Calculations on Mn4Co4SiGe3 (Pm, #6) with DFT (PBEsol) yield an average volume per atom of 12.1 Å^3/atom.
With vdW-DF2, we obtain for Co incorporated on the Fe sublattice in cubic perovskite SrFeO3 (substitution level 1/8) (remark: doubtful) a total spin magnetic moment of the cell of 24.91 μB.